At the vdW-DF-C09 level, antifluorite K2Se in Fm-3m, No. 225 shows an incompressibility of 19 GPa.
According to r²SCAN+D3(BJ), trigonal Cs2RbCl3 in P-3m1, No. 164 (remark: doubtful: it includes the strain energy of another functional's geometry) has an energy relative to the composition-weighted average of CsCl and RbCl in their Pm-3m forms of 9.756 meV per atom.
According to PET-MAD-S 1.6 (machine-learned potential), antifluorite Li2S in Fm-3m, No. 225 (+3% biaxial strain parallel to (110), zero out-of-plane strain) has a frequency of the lowest Γ-point optical mode (negative values denote imaginary frequencies) of 276.5 cm^-1.
At the GW (G0W0@PBE) level, tetragonal YBi2O4I in P4/mmm, No. 123 (remark: doubtful: the step to a band edge, which was taken from another method's bands, may not hold here) shows a calculated band gap Eg of 2.5 eV.